First-principles data

With RPBE on r2SCAN geometries, we obtain for Zn substituted at the Ti position in non-crystalline TiB₂ (site average) (remark: not checked against measurements; a learned potential made the glass; some hops differ from the host atom's; sites were chosen for an easy hop of the host's atom) a binding energy to a neighboring Ti vacancy (positive = attractive) of 0.11 eV and a ΔEa vs Ti self-diffusion, vacancy hop (barrier difference − binding) of -1.24 eV.
Calculations on K substituted at the Ti position in non-crystalline TiN (site average) with DFT (r2SCAN) (remark: not checked against measurements; a learned potential made the glass; some hops differ from the host atom's; only 2 sites gave a value; sites were chosen for an easy hop of the host's atom) yield a binding energy to a neighboring Ti vacancy (positive = attractive) of -0.02 eV and a ΔEa vs Ti self-diffusion, vacancy hop (barrier difference − binding) of 0.01 eV.